Within r²SCAN, the (111) facet of Ga₂Ru [No. 70] (terminated by Ga over Ga and Ru, from the bulk band edges) is found to have an ionisation energy of 4.2 eV.
Electron self-trapping in In₂Mg₂Se₅ [No. 164] was studied in r2SCAN+rVV10 (remark: no self-trapped carrier was found), where its self-trapping energy equals 0.00 eV.
A vacancy on the zinc sublattice in BeZn₃Se₄ [No. 215] was studied in r2SCAN with HSE06 band edges (remark: further charges may be stable), where its number of unpaired electrons (q = +2) equals 0.00, its number of unpaired electrons (q = 0) equals 0.00, its number of unpaired electrons (q = -1) equals 1 and its number of unpaired electrons (q = -2) equals 0.00.
Interstitial H in HoAsO4 [I41/amd] was studied in HSE (remark: 4f levels left out), where its charge-state transition level (+1/-1) referenced to the VBM equals 4.18 eV and its charge-state transition level (+1/-1) under the CBM equals 1.89 eV.
Within r²SCAN, lutetium substituting for hafnium complexed with nitrogen substituting for oxygen in monoclinic HfO₂ [No. 14] is found to have an Eb ((Lu_Hf-N_O)⁻² from Lu_Hf⁻¹ + N_O⁻¹, positive means attraction) of -0.38 eV.
Within r2SCAN+rVV10 with HSE06 band edges, interstitial Cu in chalcopyrite CuGaTe2 [I-42d] is found to have an E_ZPL (hole capture, initial charge 0) of 1.22 eV, an E_rel (h⁺ capture at q = 0) of 0.28 eV, an average phonon energy for hole capture in charge state 0 of 14 meV, a lower bound on the electron–phonon coupling strength (Huang–Rhys S) for hole capture at defect charge 0 of 20.0, a classical barrier height Eb for nonradiative h⁺ capture at q = 0 of 0.79 eV and a PL band maximum ħω_max for radiative capture of a VBM hole in charge state 0 of 0.94 eV.
Within HSE, the (011) facet of WGaSr₂O₆ [No. 14] (terminated by a half-occupied layer of Ga over SrO₂, from the bulk band edges) is found to have an electron affinity (EA) of 2.3 eV.
Within r2SCAN+rVV10, the (0001) facet of HgGeTe [No. 156] (terminated by a half-occupied layer of Hg over Ge and, on the other side, terminated by a half-occupied layer of Hg over Te) is found to have an averaged surface energy E_surf of 0.47 J m⁻² and a tensile surface stress averaged over both faces and all in-plane directions of 0.7 N/m.
The (001) surface of Ba2LaGeSe5 [Cmc21] (ending in half a plane of Ba over Se) was studied in r2SCAN+rVV10, where its E_vac − EF equals 4.8 eV.
The (0001) facet of Al₂Co₃Mn [No. 164] (terminated by Co over Al, Co and Al and, on the other side, terminated by Al over Co) was studied in r²SCAN, where its averaged surface energy E_surf equals 2.74 J m⁻² and its tensile surface stress averaged over both faces and all in-plane directions equals -1.0 N/m.
The (110) facet of MgCu2-type Pt₂Y (terminated by Pt over YPt) was studied in r²SCAN, where its E_vac − EF equals 4.3 eV.
Within HSE, the (110) facet of C₂₈H₂₆Mn₂N₄O₁₀ [No. 2] (terminated by H over MnCH, from the bulk band edges) is found to have an electron affinity (EA) of 3.6 eV.
The (110) surface of Ti5NbO12 [C2/m] (ending in O over O and 2 Ti) was studied in r²SCAN, where its outward relaxation of surface O atoms relative to the slab center equals 0.21 Å.
NaGeAsS₄ [No. 63] was studied in r2SCAN+rVV10, where its atomic volume equals 24 Å^3/atom.
Within r²SCAN, the (110) facet of Al₂Se₃ [No. 9] (terminated by Se over Se and Al and, on the other side, terminated by Se over Al and Se) is found to have an averaged surface energy E_surf of 0.47 J m⁻² and a tensile surface stress averaged over both faces and all in-plane directions of 0.3 N/m.
The (10-11) surface of BaFe4O7 [P63/m] (ending in half a plane of O over Ba (out of BaO2), 2 O (out of BaO2), Fe, Fe, O, half a plane of O and Fe, from the bulk band edges) was studied in HSE, where its electron affinity (EA) equals 3.2 eV.
Zr₂Gd₂O₇ [No. 227] was studied in r²SCAN, where its atomic volume equals 13 Å^3/atom.
PuOI [P4/nmm] was studied in HSE, where its calculated band gap energy Eg of the free-standing monolayer equals 2.74 eV.
The (11-20) surface of CaAgAs [P-62m] (ending in 2 Ca over Ca) was studied in r²SCAN, where its E_vac − EF equals 2.2 eV.
Within HSE, terbium substituting for magnesium in β-MoMgO₄ (Wyckoff site 4i, x = 0.2, y = 0, z = 0.36) (remark: further charges may be stable; 4f levels left out) is found to have a charge-state transition level (+1/0) referenced to the VBM of 4.38 eV and a charge-state transition level (+1/0) under the CBM of 0.82 eV.
Within r²SCAN, the (0001) facet of Ru₇W [No. 187] (terminated by WRu₃ over 4 Ru) is found to have an E_vac − EF of 4.9 eV.
SrCaIrAl [R3m] was studied in r2SCAN+rVV10, where its minimum iridium–aluminum bond distance d_min equals 2.44 Å, its minimum calcium–aluminum bond distance d_min equals 3.11 Å and its minimum strontium–iridium bond distance d_min equals 3.27 Å.
Antimony substituting for selenium in In₆Se₇ [No. 11] (crystallographic site 2e, x/a = 0.24, y/b = 0.25, z/c = 0.23) was studied in r2SCAN+rVV10 with HSE06 band edges, where its charge-state transition level (0/-1) referenced to the VBM equals 0.00 eV and its charge-state transition level (0/-1) under the CBM equals 0.30 eV.
Within HSE, phosphorus substituting for silicon in HP3-SiS₂ (remark: further charges may be stable) is found to have a charge-state transition level (+1/-1) referenced to the VBM of 2.72 eV and a charge-state transition level (+1/-1) under the CBM of 1.49 eV.